Computed values

At the DFT (r2SCAN) level, Zr3Fe2Si3 in Cmcm shows a vibrational free energy (50 K) of 44 meV/atom, a vibrational free energy (100 K) of 42 meV/atom, a vibrational free energy (200 K) of 30 meV/atom, a vibrational free energy (298 K) of 8 meV/atom, a vibrational free energy (600 K) of -100 meV/atom and a vibrational free energy (1000 K) of -301 meV/atom. According to DFT (r2SCAN), cubic GeSe2O6 in Pa-3, cubic has a vibrational free energy (50 K) of 74 meV/atom, a vibrational free energy (100 K) of 73 meV/atom, a vibrational free energy (200 K) of 64 meV/atom, a vibrational free energy (298 K) of 48 meV/atom, a vibrational free energy (600 K) of -35 meV/atom and a vibrational free energy (1000 K) of -198 meV/atom. At the r2SCAN+rVV10 level, monoclinic PdSiS3 in C2/m, monoclinic shows a vibrational free energy (50 K) of 51 meV/atom, a vibrational free energy (100 K) of 48 meV/atom, a vibrational free energy (200 K) of 36 meV/atom, a vibrational free energy (298 K) of 14 meV/atom, a vibrational free energy (600 K) of -91 meV/atom and a vibrational free energy (1000 K) of -288 meV/atom. According to r2SCAN+rVV10, Na2MnTe2 in Ibam has a vibrational free energy (50 K) of 21 meV/atom, a vibrational free energy (100 K) of 14 meV/atom, a vibrational free energy (200 K) of -13 meV/atom, a vibrational free energy (298 K) of -51 meV/atom, a vibrational free energy (600 K) of -213 meV/atom and a vibrational free energy (1000 K) of -488 meV/atom. At the r2SCAN+rVV10 level, monoclinic AlLiP2S6 in C2/c, monoclinic shows a vibrational free energy (50 K) of 53 meV/atom, a vibrational free energy (100 K) of 51 meV/atom, a vibrational free energy (200 K) of 40 meV/atom, a vibrational free energy (298 K) of 20 meV/atom, a vibrational free energy (600 K) of -81 meV/atom and a vibrational free energy (1000 K) of -271 meV/atom. At the DFT (r2SCAN) level, tetragonal ordered BaZr0.5Ti0.5N2 in P4mm, tetragonal shows a vibrational free energy (50 K) of 57 meV/atom, a vibrational free energy (100 K) of 54 meV/atom, a vibrational free energy (200 K) of 42 meV/atom, a vibrational free energy (298 K) of 20 meV/atom, a vibrational free energy (600 K) of -82 meV/atom and a vibrational free energy (1000 K) of -273 meV/atom. At the r2SCAN+U level, perovskite UKO3 shows a vibrational free energy (50 K) of 45 meV/atom, a vibrational free energy (100 K) of 42 meV/atom, a vibrational free energy (200 K) of 28 meV/atom, a vibrational free energy (298 K) of 4 meV/atom, a vibrational free energy (600 K) of -111 meV/atom and a vibrational free energy (1000 K) of -320 meV/atom. According to DFT (r2SCAN), orthorhombic Sm2SiO4Se in Pbcm, orthorhombic has a vibrational free energy (50 K) of 68 meV/atom, a vibrational free energy (100 K) of 65 meV/atom, a vibrational free energy (200 K) of 54 meV/atom, a vibrational free energy (298 K) of 34 meV/atom, a vibrational free energy (600 K) of -61 meV/atom and a vibrational free energy (1000 K) of -241 meV/atom. At the DFT (r2SCAN) level, tetragonal Ag2BaO2 in I41/amd, tetragonal shows a vibrational free energy (50 K) of 35 meV/atom, a vibrational free energy (100 K) of 29 meV/atom, a vibrational free energy (200 K) of 6 meV/atom, a vibrational free energy (298 K) of -28 meV/atom, a vibrational free energy (600 K) of -171 meV/atom and a vibrational free energy (1000 K) of -420 meV/atom. At the DFT (r2SCAN) level, orthorhombic IrTiSi in Pnma, orthorhombic shows a vibrational free energy (50 K) of 43 meV/atom, a vibrational free energy (100 K) of 41 meV/atom, a vibrational free energy (200 K) of 27 meV/atom, a vibrational free energy (298 K) of 3 meV/atom, a vibrational free energy (600 K) of -110 meV/atom and a vibrational free energy (1000 K) of -318 meV/atom. According to DFT (r2SCAN), cubic W7Ti in Im-3m, cubic has a vibrational free energy (50 K) of 33 meV/atom, a vibrational free energy (100 K) of 30 meV/atom, a vibrational free energy (200 K) of 13 meV/atom, a vibrational free energy (298 K) of -14 meV/atom, a vibrational free energy (600 K) of -140 meV/atom and a vibrational free energy (1000 K) of -367 meV/atom. According to r2SCAN+rVV10, rhombohedral HfS2 in R-3m, rhombohedral has a vibrational free energy (50 K) of 39 meV/atom, a vibrational free energy (100 K) of 36 meV/atom, a vibrational free energy (200 K) of 19 meV/atom, a vibrational free energy (298 K) of -7 meV/atom, a vibrational free energy (600 K) of -128 meV/atom and a vibrational free energy (1000 K) of -348 meV/atom. According to DFT (r2SCAN), rhombohedral AgYbO2 in R-3m, rhombohedral has a vibrational free energy (50 K) of 49 meV/atom, a vibrational free energy (100 K) of 45 meV/atom, a vibrational free energy (200 K) of 29 meV/atom, a vibrational free energy (298 K) of 4 meV/atom, a vibrational free energy (600 K) of -112 meV/atom and a vibrational free energy (1000 K) of -323 meV/atom. According to DFT (r2SCAN), tetragonal GaCuSr2O3S in P4/nmm, tetragonal has a vibrational free energy (50 K) of 46 meV/atom, a vibrational free energy (100 K) of 44 meV/atom, a vibrational free energy (200 K) of 30 meV/atom, a vibrational free energy (298 K) of 6 meV/atom, a vibrational free energy (600 K) of -106 meV/atom and a vibrational free energy (1000 K) of -312 meV/atom. At the DFT (r2SCAN) level, trigonal MgSr2BaSi2O8 in P-3m1, trigonal shows a vibrational free energy (50 K) of 72 meV/atom, a vibrational free energy (100 K) of 70 meV/atom, a vibrational free energy (200 K) of 60 meV/atom, a vibrational free energy (298 K) of 42 meV/atom, a vibrational free energy (600 K) of -47 meV/atom and a vibrational free energy (1000 K) of -220 meV/atom. According to r2SCAN+U, LaCr3(BO3)4 in R32 has a vibrational free energy (50 K) of 101 meV/atom, a vibrational free energy (100 K) of 101 meV/atom, a vibrational free energy (200 K) of 95 meV/atom, a vibrational free energy (298 K) of 84 meV/atom, a vibrational free energy (600 K) of 20 meV/atom and a vibrational free energy (1000 K) of -116 meV/atom. According to DFT (r2SCAN), RbMnO4 in Pnma has a vibrational free energy (50 K) of 68 meV/atom, a vibrational free energy (100 K) of 63 meV/atom, a vibrational free energy (200 K) of 44 meV/atom, a vibrational free energy (298 K) of 18 meV/atom, a vibrational free energy (600 K) of -98 meV/atom and a vibrational free energy (1000 K) of -305 meV/atom. According to DFT (r2SCAN), tetragonal Bi2TmO4I in P4/mmm, tetragonal has a vibrational free energy (50 K) of 45 meV/atom, a vibrational free energy (100 K) of 41 meV/atom, a vibrational free energy (200 K) of 24 meV/atom, a vibrational free energy (298 K) of -2 meV/atom, a vibrational free energy (600 K) of -121 meV/atom and a vibrational free energy (1000 K) of -338 meV/atom. According to DFT (r2SCAN), orthorhombic Cu2Nd2O5 in Pbam, orthorhombic has a vibrational free energy (50 K) of 54 meV/atom, a vibrational free energy (100 K) of 52 meV/atom, a vibrational free energy (200 K) of 40 meV/atom, a vibrational free energy (298 K) of 20 meV/atom, a vibrational free energy (600 K) of -81 meV/atom and a vibrational free energy (1000 K) of -271 meV/atom. At the DFT (r2SCAN) level, rhombohedral GdLiSe2 in R-3m, rhombohedral shows a vibrational free energy (50 K) of 24 meV/atom, a vibrational free energy (100 K) of 19 meV/atom, a vibrational free energy (200 K) of -3 meV/atom, a vibrational free energy (298 K) of -38 meV/atom, a vibrational free energy (600 K) of -186 meV/atom and a vibrational free energy (1000 K) of -444 meV/atom. At the DFT (r2SCAN) level, stannite SnBeCu2S4 shows a vibrational free energy (50 K) of 44 meV/atom, a vibrational free energy (100 K) of 41 meV/atom, a vibrational free energy (200 K) of 26 meV/atom, a vibrational free energy (298 K) of 2 meV/atom, a vibrational free energy (600 K) of -114 meV/atom and a vibrational free energy (1000 K) of -324 meV/atom. According to r2SCAN+U, monoclinic CoMnP2O8 in P21/m, monoclinic has a vibrational free energy (50 K) of 91 meV/atom, a vibrational free energy (100 K) of 90 meV/atom, a vibrational free energy (200 K) of 84 meV/atom, a vibrational free energy (298 K) of 71 meV/atom, a vibrational free energy (600 K) of 2 meV/atom and a vibrational free energy (1000 K) of -142 meV/atom. According to r2SCAN+rVV10, TlPb2Cl5 in P21/c has a vibrational free energy (50 K) of 18 meV/atom, a vibrational free energy (100 K) of 9 meV/atom, a vibrational free energy (200 K) of -22 meV/atom, a vibrational free energy (298 K) of -65 meV/atom, a vibrational free energy (600 K) of -241 meV/atom and a vibrational free energy (1000 K) of -534 meV/atom. At the DFT (r2SCAN) level, ZrTe in P-6m2 shows a vibrational free energy (50 K) of 28 meV/atom, a vibrational free energy (100 K) of 24 meV/atom, a vibrational free energy (200 K) of 4 meV/atom, a vibrational free energy (298 K) of -26 meV/atom, a vibrational free energy (600 K) of -164 meV/atom and a vibrational free energy (1000 K) of -407 meV/atom.